Relaxed structures from a DFT study of In at the (20-21)[1-210] symmetric tilt grain boundary in hcp Ru

They can include metastable forms and reference structures, such as a clean host or a free molecule. Learned potentials proposed many of the starting structures, and made any amorphous part.

A periodic cell (InRu131), relaxed in r2SCAN with the first 18 atoms held:
132
Lattice="8.1123 0 0 -4.0562 8.8405 0 0 0 25.0707" pbc="T T T"
Ru 1.352 1.648 0
Ru 4.056 1.648 0
Ru 6.76 1.648 0
Ru -1.352 8.221 0
Ru 1.352 8.221 0
Ru 4.056 8.221 0
Ru -1.352 4.112 1.175
Ru 1.352 4.112 1.175
Ru 4.056 4.112 1.175
Ru -2.704 6.351 1.331
Ru 0 6.351 1.331
Ru 2.704 6.351 1.331
Ru -2.704 6.351 23.74
Ru 0 6.351 23.74
Ru 2.704 6.351 23.74
Ru -1.352 4.112 23.895
Ru 1.352 4.112 23.895
Ru 4.056 4.112 23.895
Ru 1.349 0.003 2.201
Ru 4.054 0.002 2.204
Ru 6.757 0.002 2.204
Ru -0.004 2.245 2.36
Ru 2.707 2.245 2.359
Ru 5.407 2.243 2.358
Ru -0.002 4.713 3.382
Ru 2.704 4.713 3.381
Ru 5.407 4.706 3.379
Ru -1.354 6.992 3.514
Ru 1.352 6.987 3.52
Ru 4.056 6.992 3.514
Ru -0.002 0.611 4.476
Ru 2.7 0.611 4.475
Ru 5.405 0.606 4.472
Ru 1.352 2.865 4.657
Ru 4.056 2.867 4.663
Ru 6.761 2.866 4.661
Ru 1.348 5.35 5.617
Ru -1.358 5.356 5.608
Ru 4.054 5.356 5.607
Ru -2.704 7.606 5.804
Ru 0 7.615 5.786
Ru 2.704 7.615 5.785
Ru 1.348 1.227 6.726
Ru 4.051 1.212 6.727
Ru 6.758 1.212 6.728
Ru -0.027 3.466 6.852
Ru 2.732 3.466 6.852
Ru 5.408 3.469 6.927
Ru -0.034 6.027 7.844
Ru 2.731 6.028 7.844
Ru -2.708 5.991 7.872
Ru -1.359 8.219 8.05
Ru 1.351 8.207 8.072
Ru 4.063 8.219 8.05
Ru -0.036 1.756 9.027
Ru 2.733 1.756 9.027
Ru 5.405 1.825 9.027
Ru -1.419 4.112 9.144
In 1.351 4.106 9.104
Ru 4.12 4.112 9.144
Ru -1.344 6.567 10.18
Ru 1.349 6.639 10.207
Ru 4.043 6.567 10.18
Ru -2.706 8.825 10.344
Ru -0.005 8.822 10.357
Ru 2.706 8.822 10.356
Ru 1.347 2.459 11.245
Ru 4.052 2.471 11.213
Ru 6.754 2.471 11.212
Ru -0.006 4.689 11.416
Ru 2.707 4.69 11.414
Ru 5.405 4.722 11.373
Ru -0.008 7.202 12.545
Ru 2.703 7.201 12.546
Ru 0.005 0.608 12.559
Ru 2.696 0.609 12.559
Ru 5.407 0.621 12.553
Ru -2.708 7.178 12.553
Ru -0.011 4.748 13.737
Ru 2.715 4.749 13.736
Ru 5.408 4.734 13.734
Ru 1.349 2.492 13.881
Ru 4.05 2.492 13.874
Ru 6.761 2.492 13.874
Ru 1.351 0.003 14.759
Ru 4.056 0.003 14.757
Ru 6.759 0.003 14.757
Ru -1.359 6.604 14.928
Ru 1.351 6.606 14.921
Ru 4.061 6.603 14.928
Ru -1.353 4.125 15.939
Ru 1.351 4.13 15.921
Ru 4.055 4.126 15.939
Ru -0.003 1.849 16.071
Ru 2.703 1.849 16.071
Ru 5.407 1.852 16.064
Ru -1.352 8.232 17.035
Ru 1.351 8.232 17.031
Ru 4.055 8.232 17.035
Ru -2.706 5.981 17.208
Ru -0.001 5.98 17.206
Ru 2.701 5.98 17.206
Ru 0.001 3.492 18.165
Ru 2.705 3.492 18.165
Ru 5.41 3.492 18.164
Ru 4.053 1.233 18.349
Ru 6.758 1.233 18.349
Ru 1.349 1.234 18.351
Ru -2.704 7.614 19.275
Ru 0.001 7.614 19.275
Ru 2.704 7.614 19.276
Ru -1.355 5.355 19.462
Ru 1.35 5.354 19.461
Ru 4.053 5.355 19.462
Ru 1.352 2.865 20.417
Ru 4.056 2.866 20.417
Ru 6.761 2.866 20.416
Ru -0.002 0.615 20.596
Ru 2.703 0.615 20.596
Ru 5.407 0.615 20.596
Ru -1.353 6.995 21.557
Ru 1.351 6.996 21.557
Ru 4.055 6.995 21.557
Ru -0.001 4.715 21.687
Ru 2.703 4.715 21.687
Ru 5.407 4.715 21.686
Ru -0.001 2.248 22.707
Ru 2.704 2.248 22.707
Ru 5.407 2.248 22.707
Ru 1.35 0.004 22.87
Ru 4.054 0.004 22.869
Ru 6.758 0.004 22.87

A slab (InRu131), relaxed in r2SCAN with the first 18 atoms held:
132
Lattice="8.1123 0 0 -4.0562 8.8405 0 0 0 36.81" pbc="T T F"
Ru -2.703 6.355 17.641
Ru 0.001 6.355 17.641
Ru 2.705 6.355 17.641
Ru -1.351 4.115 17.792
Ru 1.353 4.115 17.792
Ru 4.057 4.115 17.792
Ru 1.353 1.653 18.969
Ru 4.057 1.653 18.969
Ru 6.761 1.653 18.969
Ru -1.351 8.226 18.97
Ru 1.353 8.226 18.97
Ru 4.057 8.226 18.97
Ru -1.351 4.113 20.148
Ru 1.353 4.113 20.148
Ru 4.057 4.113 20.148
Ru -2.703 6.352 20.296
Ru 0.001 6.352 20.296
Ru 2.705 6.352 20.296
Ru 0.001 0.598 6.503
Ru 2.705 0.598 6.503
Ru 5.409 0.598 6.503
Ru -2.706 7.225 6.694
Ru -0.002 7.225 6.694
Ru 2.702 7.225 6.694
Ru 0.002 4.716 7.569
Ru 2.706 4.715 7.569
Ru 5.41 4.715 7.569
Ru 1.355 2.494 7.722
Ru 4.059 2.494 7.722
Ru 6.763 2.494 7.722
Ru -2.704 8.827 8.64
Ru 0 8.827 8.64
Ru 2.704 8.827 8.64
Ru -1.354 6.586 8.838
Ru 1.35 6.586 8.838
Ru 4.055 6.586 8.838
Ru -1.352 4.137 9.764
Ru 1.353 4.137 9.764
Ru 4.057 4.137 9.764
Ru 0 1.867 9.947
Ru 2.704 1.867 9.947
Ru 5.408 1.867 9.947
Ru -1.351 8.228 10.925
Ru 1.353 8.228 10.925
Ru 4.057 8.228 10.925
Ru -2.704 5.963 11.106
Ru 0 5.963 11.106
Ru 2.704 5.963 11.106
Ru 0.001 3.49 12.049
Ru 2.705 3.49 12.049
Ru 5.41 3.49 12.049
Ru 1.351 1.236 12.229
Ru 4.055 1.236 12.228
Ru 6.759 1.236 12.228
Ru -2.703 7.614 13.177
Ru 0.001 7.614 13.177
Ru 2.705 7.614 13.177
Ru -1.354 5.353 13.357
Ru 1.35 5.353 13.357
Ru 4.054 5.353 13.357
Ru 1.353 2.868 14.298
Ru 4.057 2.867 14.298
Ru 6.761 2.868 14.298
Ru 0 0.617 14.487
Ru 2.704 0.617 14.487
Ru 5.408 0.617 14.487
Ru -1.352 6.998 15.449
Ru 1.352 6.998 15.449
Ru 4.056 6.999 15.449
Ru 0 4.715 15.584
Ru 2.705 4.715 15.584
Ru 5.409 4.715 15.584
Ru 0 2.252 16.597
Ru 2.705 2.251 16.598
Ru 5.408 2.251 16.598
Ru 1.351 0.008 16.763
Ru 4.055 0.007 16.763
Ru 6.759 0.008 16.763
Ru 1.351 0.004 21.171
Ru 4.055 0.004 21.17
Ru 6.759 0.004 21.171
Ru 0 2.25 21.343
Ru 2.704 2.249 21.343
Ru 5.409 2.249 21.343
Ru 0.001 4.718 22.356
Ru 2.705 4.719 22.36
Ru 5.409 4.72 22.36
Ru -1.352 6.996 22.49
Ru 1.353 6.996 22.489
Ru 4.057 6.995 22.491
Ru -0.001 0.61 23.45
Ru 2.706 0.61 23.453
Ru 5.406 0.61 23.453
Ru 1.357 2.864 23.624
Ru 4.058 2.864 23.629
Ru 6.758 2.864 23.624
Ru 4.055 5.342 24.592
Ru -1.353 5.352 24.585
Ru 1.35 5.352 24.584
Ru -2.704 7.603 24.767
Ru 0.001 7.603 24.772
Ru 2.706 7.602 24.768
Ru 1.351 1.229 25.69
Ru 4.055 1.233 25.695
Ru 6.76 1.229 25.69
Ru 0 3.498 25.883
Ru 2.694 3.503 25.895
Ru 5.42 3.502 25.895
Ru -2.696 5.97 26.879
Ru 0 5.964 26.884
Ru 2.696 5.97 26.878
Ru -1.354 8.246 27.034
Ru 1.355 8.245 27.034
Ru 4.057 8.246 27.038
Ru 0 1.853 27.942
Ru 5.412 1.849 27.969
Ru 2.698 1.85 27.969
Ru -1.341 4.08 28.145
Ru 1.341 4.081 28.145
Ru 4.058 4.077 28.165
Ru -1.361 6.614 29.086
Ru 1.359 6.616 29.088
Ru 4.055 6.607 29.092
Ru -2.699 8.83 29.23
Ru 0.002 8.818 29.23
Ru 2.702 8.83 29.228
Ru 1.288 2.462 30.12
Ru 4.053 2.456 30.117
Ru 6.82 2.46 30.12
Ru 2.777 4.67 30.314
Ru 5.335 4.67 30.316
In -0.001 4.871 30.805

A slab (InRu131), relaxed in r2SCAN with the first 18 atoms held:
132
Lattice="8.1123 0 0 -4.0562 8.8405 0 0 0 36.81" pbc="T T F"
Ru -2.703 6.355 17.641
Ru 0.001 6.355 17.641
Ru 2.705 6.355 17.641
Ru -1.351 4.115 17.792
Ru 1.353 4.115 17.792
Ru 4.057 4.115 17.792
Ru 1.353 1.653 18.969
Ru 4.057 1.653 18.969
Ru 6.761 1.653 18.969
Ru -1.351 8.226 18.97
Ru 1.353 8.226 18.97
Ru 4.057 8.226 18.97
Ru -1.351 4.113 20.148
Ru 1.353 4.113 20.148
Ru 4.057 4.113 20.148
Ru -2.703 6.352 20.296
Ru 0.001 6.352 20.296
Ru 2.705 6.352 20.296
In -0.003 7.032 6.158
Ru 0.001 0.582 6.497
Ru 2.672 0.632 6.52
Ru 5.442 0.631 6.521
Ru -2.753 7.215 6.693
Ru 2.749 7.215 6.693
Ru 0.003 4.661 7.575
Ru 2.704 4.714 7.576
Ru 5.413 4.712 7.575
Ru 1.351 2.476 7.715
Ru 4.057 2.472 7.718
Ru 6.763 2.476 7.714
Ru 4.056 0.01 8.629
Ru -2.696 8.824 8.65
Ru 2.697 8.824 8.65
Ru 4.055 6.579 8.843
Ru -1.351 6.591 8.858
Ru 1.35 6.591 8.86
Ru -1.354 4.122 9.759
Ru 1.355 4.122 9.761
Ru 4.057 4.127 9.762
Ru 2.707 1.863 9.948
Ru 5.406 1.864 9.949
Ru 0 1.854 9.95
Ru -1.348 8.229 10.93
Ru 1.349 8.229 10.931
Ru 4.058 8.224 10.931
Ru -2.692 5.97 11.094
Ru 0 5.96 11.095
Ru 2.693 5.969 11.094
Ru 2.706 3.496 12.047
Ru 5.41 3.495 12.047
Ru 0.002 3.491 12.054
Ru 1.353 1.237 12.227
Ru 4.055 1.235 12.232
Ru 6.757 1.237 12.227
Ru -2.703 7.612 13.172
Ru 0.001 7.611 13.178
Ru 2.705 7.612 13.173
Ru -1.357 5.351 13.36
Ru 1.353 5.351 13.36
Ru 4.054 5.352 13.354
Ru 1.353 2.866 14.3
Ru 4.057 2.868 14.3
Ru 6.761 2.867 14.3
Ru -0.001 0.614 14.489
Ru 2.705 0.616 14.487
Ru 5.407 0.616 14.488
Ru 4.056 6.996 15.449
Ru -1.352 6.998 15.45
Ru 1.352 6.998 15.45
Ru 0.001 4.715 15.582
Ru 2.702 4.715 15.582
Ru 5.412 4.715 15.582
Ru 0 2.25 16.598
Ru 2.705 2.252 16.599
Ru 5.408 2.251 16.599
Ru 1.351 0.008 16.762
Ru 4.055 0.007 16.763
Ru 6.76 0.008 16.762
Ru 1.351 0.004 21.171
Ru 4.055 0.004 21.171
Ru 6.759 0.004 21.171
Ru 0 2.25 21.342
Ru 2.704 2.249 21.342
Ru 5.408 2.249 21.342
Ru 0.001 4.718 22.356
Ru 2.705 4.718 22.356
Ru 5.409 4.718 22.355
Ru -1.352 6.997 22.492
Ru 1.352 6.997 22.492
Ru 4.056 6.997 22.492
Ru -0.001 0.612 23.451
Ru 2.704 0.612 23.451
Ru 5.408 0.612 23.451
Ru 1.353 2.864 23.625
Ru 4.057 2.864 23.625
Ru 6.761 2.864 23.625
Ru -1.353 5.35 24.586
Ru 1.351 5.35 24.586
Ru 4.055 5.35 24.586
Ru -2.703 7.605 24.767
Ru 0.001 7.605 24.767
Ru 2.706 7.605 24.767
Ru 1.351 1.23 25.695
Ru 4.056 1.23 25.695
Ru 6.76 1.23 25.695
Ru 0 3.495 25.88
Ru 2.704 3.495 25.88
Ru 5.409 3.495 25.88
Ru -2.704 5.972 26.866
Ru 0 5.972 26.866
Ru 2.704 5.972 26.866
Ru -1.351 8.244 27.045
Ru 1.353 8.244 27.045
Ru 4.057 8.244 27.045
Ru -0.001 1.856 27.967
Ru 2.703 1.856 27.967
Ru 5.407 1.856 27.967
Ru -1.352 4.096 28.168
Ru 1.352 4.096 28.168
Ru 4.056 4.095 28.168
Ru -1.348 6.603 29.09
Ru 1.356 6.603 29.09
Ru 4.06 6.603 29.09
Ru -2.702 8.825 29.238
Ru 0.002 8.825 29.238
Ru 2.707 8.825 29.238
Ru 1.35 2.49 30.112
Ru 4.054 2.49 30.112
Ru 6.758 2.49 30.112
Ru 0 4.704 30.304
Ru 2.705 4.704 30.304
Ru 5.409 4.704 30.304

A slab (InRu132), relaxed in r2SCAN with the first 18 atoms held:
133
Lattice="8.1123 0 0 -4.0562 8.8405 0 0 0 36.81" pbc="T T F"
Ru -2.703 6.355 17.641
Ru 0.001 6.355 17.641
Ru 2.705 6.355 17.641
Ru -1.351 4.115 17.792
Ru 1.353 4.115 17.792
Ru 4.057 4.115 17.792
Ru 1.353 1.653 18.969
Ru 4.057 1.653 18.969
Ru 6.761 1.653 18.969
Ru -1.351 8.226 18.97
Ru 1.353 8.226 18.97
Ru 4.057 8.226 18.97
Ru -1.351 4.113 20.148
Ru 1.353 4.113 20.148
Ru 4.057 4.113 20.148
Ru -2.703 6.352 20.296
Ru 0.001 6.352 20.296
Ru 2.705 6.352 20.296
In -0.007 3.087 5.34
Ru 0.001 0.573 6.46
Ru 2.71 0.598 6.481
Ru 5.405 0.598 6.483
Ru -2.696 7.226 6.688
Ru -0.001 7.241 6.693
Ru 2.694 7.227 6.689
Ru 0.003 4.727 7.543
Ru 2.715 4.712 7.566
Ru 5.403 4.712 7.566
Ru 1.377 2.473 7.745
Ru 4.059 2.482 7.724
Ru 6.739 2.473 7.747
Ru -2.704 8.82 8.639
Ru 0.001 8.817 8.642
Ru 2.705 8.82 8.639
Ru -1.353 6.577 8.835
Ru 1.351 6.577 8.836
Ru 4.056 6.579 8.826
Ru -1.353 4.141 9.769
Ru 1.355 4.14 9.768
Ru 4.057 4.138 9.761
Ru 0.001 1.865 9.943
Ru 2.702 1.863 9.948
Ru 5.411 1.863 9.948
Ru -1.353 8.226 10.925
Ru 1.356 8.226 10.925
Ru 4.057 8.227 10.916
Ru -2.705 5.961 11.106
Ru 0.001 5.964 11.104
Ru 2.705 5.961 11.106
Ru 0.002 3.489 12.044
Ru 2.705 3.487 12.05
Ru 5.411 3.487 12.05
Ru 1.352 1.234 12.232
Ru 4.055 1.235 12.226
Ru 6.759 1.233 12.232
Ru -2.703 7.613 13.177
Ru 0.001 7.616 13.172
Ru 2.706 7.613 13.177
Ru -1.353 5.352 13.357
Ru 1.35 5.352 13.357
Ru 4.054 5.35 13.356
Ru 1.353 2.866 14.299
Ru 4.057 2.865 14.295
Ru 6.761 2.866 14.299
Ru 0 0.616 14.489
Ru 2.703 0.616 14.488
Ru 5.409 0.616 14.488
Ru -1.353 6.997 15.45
Ru 1.353 6.997 15.45
Ru 4.056 6.997 15.449
Ru 0.001 4.714 15.583
Ru 2.705 4.715 15.583
Ru 5.409 4.715 15.582
Ru 0.001 2.251 16.599
Ru 2.704 2.251 16.599
Ru 5.409 2.251 16.599
Ru 1.351 0.007 16.762
Ru 4.055 0.008 16.762
Ru 6.759 0.007 16.762
Ru 1.351 0.005 21.171
Ru 4.055 0.005 21.171
Ru 6.759 0.005 21.171
Ru 0 2.249 21.343
Ru 2.704 2.249 21.342
Ru 5.408 2.249 21.342
Ru 0.001 4.718 22.355
Ru 2.705 4.718 22.355
Ru 5.409 4.718 22.355
Ru -1.352 6.997 22.491
Ru 1.352 6.997 22.491
Ru 4.056 6.998 22.491
Ru -0.001 0.612 23.451
Ru 2.704 0.612 23.451
Ru 5.408 0.612 23.451
Ru 1.353 2.864 23.625
Ru 4.057 2.864 23.625
Ru 6.761 2.864 23.625
Ru -1.353 5.35 24.586
Ru 1.351 5.35 24.586
Ru 4.055 5.35 24.586
Ru -2.703 7.605 24.767
Ru 0.001 7.605 24.767
Ru 2.705 7.605 24.767
Ru 1.351 1.231 25.695
Ru 4.055 1.231 25.695
Ru 6.76 1.231 25.695
Ru 0 3.495 25.879
Ru 2.704 3.495 25.879
Ru 5.408 3.495 25.879
Ru -2.704 5.972 26.866
Ru 0 5.972 26.866
Ru 2.704 5.972 26.866
Ru -1.352 8.244 27.044
Ru 1.353 8.244 27.044
Ru 4.057 8.244 27.044
Ru -0.001 1.856 27.967
Ru 2.703 1.856 27.967
Ru 5.407 1.856 27.967
Ru -1.352 4.096 28.167
Ru 1.352 4.096 28.167
Ru 4.056 4.096 28.167
Ru -1.349 6.604 29.089
Ru 1.356 6.604 29.089
Ru 4.06 6.604 29.089
Ru -2.702 8.825 29.237
Ru 0.002 8.825 29.237
Ru 2.706 8.825 29.237
Ru 1.35 2.49 30.111
Ru 4.054 2.49 30.111
Ru 6.758 2.49 30.111
Ru 0 4.704 30.303
Ru 2.704 4.704 30.303
Ru 5.409 4.704 30.303
